{"compound": "TaAsO5", "space_group": "Pnma", "method": "HSE06@PBE", "calculated band gap [eV]": 4.93}
{"compound": "HgZnSe2", "space_group": "P3m1", "system": "(11-20) surface, 8.3 Å film", "method": "hybrid DFT (HSE06)", "calculated band gap [eV]": 2.07}
{"compound": "Na3LiAgCl3Br2", "space_group": "Imm2", "system": "(100) surface, 6.0 Å film", "method": "hybrid DFT (HSE06)", "calculated band gap [eV]": 2.95}
{"compound": "HfSiO4", "space_group": "Cmmm", "system": "(010) surface, 13.0 Å film", "method": "GLLB-SC", "calculated band gap [eV]": 4.27, "experiment": "bulk HfSiO4 (amorphous): band gap 6.0 eV"}
{"compound": "HfNbC2", "space_group": "R-3m", "method": "DFT (PBE)", "calculated band gap [eV]": 0.00}
{"compound": "(110) CaCl2 surface", "space_group": "Fm-3m", "system": "9.4 Å thick film", "method": "HSE06@PBE", "calculated band gap [eV]": 5.89, "experiment": "bulk CaCl2 (Pnnm): band gap 10.5 eV (single crystal, XPS and quantum yield)"}
{"compound": "(100) PtAu5 surface", "space_group": "C2/m", "system": "21.2 Å thick film", "method": "LDA (VWN)", "calculated band gap [eV]": 0.00}
{"compound": "GeSiO4", "space_group": "I41md", "system": "(110) surface, 6.5 Å film", "method": "DFT (PBEsol)", "calculated band gap [eV]": 3.03}